{"formula": "Ca2AlSi", "sg": "P21/m", "xc": "r2SCAN meta-GGA", "mean Bader basin volume V_Bader of Ca [Å³]": 15.9, "mean Bader basin volume V_Bader of Al [Å³]": 30.6, "mean Bader basin volume V_Bader of Si [Å³]": 41.9}
{"formula": "As1 Au1 C2 V4", "sg": "P6̄m2, #187", "xc": "r2SCAN meta-GGA", "mean Bader basin volume V_Bader of V [Å³]": 8.8, "mean Bader basin volume V_Bader of Au [Å³]": 21.7, "mean Bader basin volume V_Bader of C [Å³]": 11.1, "mean Bader basin volume V_Bader of As [Å³]": 17.9}
{"formula": "Ag3 Br6 Fe1", "sg": "P2₁, #4", "xc": "r2SCAN+U+rVV10", "mean Bader basin volume V_Bader of Ag [Å³]": 20.2, "mean Bader basin volume V_Bader of Fe [Å³]": 12.6, "mean Bader basin volume V_Bader of Br [Å³]": 33.6}
{"formula": "Ir3 Ta2 Ti1", "sg": "Cmmm, #65", "xc": "r2SCAN meta-GGA", "mean Bader basin volume V_Bader of Ti [Å³]": 8.8, "mean Bader basin volume V_Bader of Ta [Å³]": 12.9, "mean Bader basin volume V_Bader of Ir [Å³]": 19.5}
{"formula": "Au4 Ba3 Ga4", "sg": "Immm, #71", "xc": "r2SCAN meta-GGA", "mean Bader basin volume V_Bader of Ba [Å³]": 27.0, "mean Bader basin volume V_Bader of Au [Å³]": 30.2, "mean Bader basin volume V_Bader of Ga [Å³]": 20.6}
{"formula": "Ga3 Pt12 Ti1", "sg": "P4/mmm, #123", "xc": "r2SCAN meta-GGA", "mean Bader basin volume V_Bader of Ti [Å³]": 8.6, "mean Bader basin volume V_Bader of Pt [Å³]": 16.6, "mean Bader basin volume V_Bader of Ga [Å³]": 10.4}
{"formula": "BaIr2Al3", "sg": "Cmcm", "xc": "r2SCAN meta-GGA", "mean Bader basin volume V_Bader of Ba [Å³]": 26.0, "mean Bader basin volume V_Bader of Ir [Å³]": 32.1, "mean Bader basin volume V_Bader of Al [Å³]": 9.4}
{"formula": "Ag5 Ga3 La2", "sg": "Ibam, #72", "xc": "r2SCAN meta-GGA", "mean Bader basin volume V_Bader of La [Å³]": 23.7, "mean Bader basin volume V_Bader of Ag [Å³]": 22.2, "mean Bader basin volume V_Bader of Ga [Å³]": 19.0}
{"formula": "Au1 Mn1 Zn4", "sg": "P6/mmm, #191", "xc": "r2SCAN meta-GGA", "mean Bader basin volume V_Bader of Mn [Å³]": 12.3, "mean Bader basin volume V_Bader of Au [Å³]": 21.2, "mean Bader basin volume V_Bader of Zn [Å³]": 13.6}
{"formula": "Ag3 F6 I2 Ta1", "sg": "C2/m, #12", "xc": "r2SCAN meta-GGA", "mean Bader basin volume V_Bader of Ag [Å³]": 23.6, "mean Bader basin volume V_Bader of Ta [Å³]": 8.7, "mean Bader basin volume V_Bader of I [Å³]": 39.9, "mean Bader basin volume V_Bader of F [Å³]": 15.8}
{"formula": "C₂₄H₄₂Br₂N₂S₂Si₂", "sg": "P1̄, #2", "xc": "r2SCAN+rVV10", "mean Bader basin volume V_Bader of N [Å³]": 17.3, "mean Bader basin volume V_Bader of H [Å³]": 6.9, "mean Bader basin volume V_Bader of Si [Å³]": 4.7, "mean Bader basin volume V_Bader of C [Å³]": 10.0, "mean Bader basin volume V_Bader of S [Å³]": 24.6, "mean Bader basin volume V_Bader of Br [Å³]": 32.8}
{"formula": "Mg3ZnTe4", "sg": "P-43m", "xc": "r2SCAN+rVV10", "mean Bader basin volume V_Bader of Mg [Å³]": 7.6, "mean Bader basin volume V_Bader of Zn [Å³]": 17.2, "mean Bader basin volume V_Bader of Te [Å³]": 54.1}
{"formula": "Pd2AuGa4", "sg": "C2/m", "xc": "r2SCAN meta-GGA", "mean Bader basin volume V_Bader of Pd [Å³]": 19.4, "mean Bader basin volume V_Bader of Au [Å³]": 22.7, "mean Bader basin volume V_Bader of Ga [Å³]": 14.8}
{"formula": "Ag1 O8 Ta3", "sg": "Ibam, #72", "xc": "r2SCAN meta-GGA", "mean Bader basin volume V_Bader of Ag [Å³]": 17.6, "mean Bader basin volume V_Bader of Ta [Å³]": 8.7, "mean Bader basin volume V_Bader of O [Å³]": 11.2}
{"formula": "La2CoPt3As4", "sg": "P-4m2", "xc": "r2SCAN meta-GGA", "mean Bader basin volume V_Bader of La [Å³]": 21.1, "mean Bader basin volume V_Bader of Co [Å³]": 14.3, "mean Bader basin volume V_Bader of Pt [Å³]": 21.5, "mean Bader basin volume V_Bader of As [Å³]": 18.0}
{"formula": "Ca2MgN", "sg": "R-3m", "xc": "r2SCAN meta-GGA", "mean Bader basin volume V_Bader of Ca [Å³]": 15.5, "mean Bader basin volume V_Bader of Mg [Å³]": 44.3, "mean Bader basin volume V_Bader of N [Å³]": 20.5}